DFT results

[r²SCAN+rVV10] copper tantalum selenide CuTa2Se6 (C2/m): real permittivity ε′ at 633 nm = 8.6, dielectric loss factor ε″ at 633 nm wavelength = 12
[r2SCAN] PtAgZn6 intermetallic (P-6m2): real permittivity ε′ at 633 nm = -11, dielectric loss factor ε″ at 633 nm wavelength = 5.9
[r2SCAN] D1a Ni4Mo: real permittivity ε′ at 633 nm = 4.4, dielectric loss factor ε″ at 633 nm wavelength = 52
[r2SCAN] Ti2IrPd intermetallic (P4/mmm): real permittivity ε′ at 633 nm = -1.1, dielectric loss factor ε″ at 633 nm wavelength = 21